Computed values

formula  symmetry  system  theory  remark  highest zone-center phonon [cm⁻¹]
Ga3PBi2  Imm2, no. 44  -  PBE  without LO-TO splitting  315
MoWO6  P4/mmm, no. 123  (001) plane strained biaxially by +1.5%  r²SCAN  without LO-TO splitting  937
GaInNAs  P3m1, no. 156  -  PBE  without LO-TO splitting  517
strontium gallium tantalate (Sr2GaTaO6)  Fm-3m, no. 225  (110) plane strained biaxially by +2%  PBEsol  without LO-TO splitting  829
SiCO4  Cmmm, no. 65  -  PBEsol+D3(BJ)-ATM  without LO-TO splitting  998
MoTaW2  Cmm2  -  PET-OMat-S (machine-learned potential)  without LO-TO splitting  226
PtS2  -  sheet  r²SCAN  without LO-TO splitting  339
BaHfS3  P3m1  -  PBEsol  without LO-TO splitting  367
MgCdZnO3  Cm, no. 8  -  MACE-MPA-0 (machine-learned potential)  without LO-TO splitting  498
CdMgW2O8  P2, no. 3  -  SevenNet-0 (machine-learned potential)  without LO-TO splitting  846
ZrNb3Si4  Pmm2, no. 25  -  PET-MAD-S 1.6 (machine-learned potential)  without LO-TO splitting  391
LiCu2H6  P321, no. 150  -  PET-OMat-S (machine-learned potential)  without LO-TO splitting  1428
Rb2FBr  P4/mbm  at 8 GPa  PBE  without LO-TO splitting  263
MgZnBr4  Cmmm, no. 65  -  PBE+D3  doubtful; without LO-TO splitting  379
hcp copper  P6_3/mmc, no. 194  (0001) plane strained biaxially by +1%  EAM (force field)  without LO-TO splitting  264
SnSi3  P3m1, no. 156  -  GFN1-xTB (tight binding)  without LO-TO splitting  448